tetragonal Th2Ni (space group I4/mcm), (101) slab, non-spin-polarized | GGA-PBE | surface energy 1.2 J/m2
cubic SrPd3 (space group Pm-3m), (100) slab, another cut of the same face | GGA-PBE | surface energy 1.0 J/m2
LuIrSi (space group Pnma), (100) surface | r²SCAN | surface energy 2.0 J/m2
CsRh2B2 (space group I4/mmm), (001) surface | r2SCAN+rVV10 | surface energy 0.4 J/m2
rhombohedral BaNi12Be6 (space group R-3m), (11-23) slab, non-spin-polarized | r²SCAN | surface energy 2.0 J/m2
hexagonal TaAlB4 (space group P6/mmm), (0001) slab, another cut of the same face | r²SCAN | surface energy 1.8 J/m2
monoclinic CsTaNbS4 (space group Pm), (010) slab | r²SCAN | surface energy 0.3 J/m2
tetragonal La2RuSiAs (space group P4/nmm), (001) slab | r²SCAN | surface energy 0.5 J/m2
Heusler ScCu2Al, (100) slab | r2SCAN+rVV10 | surface energy 2.1 J/m2
Pr2Ni2In (space group P4/mbm), (211) surface, no spin | r²SCAN | surface energy 1.1 J/m2
monoclinic Rb2SnO2 (space group P21/c), (010) slab | r2SCAN+rVV10 | surface energy 0.2 J/m2
HfZrO2 (space group Cm), (110) surface | r²SCAN | surface energy 1.6 J/m2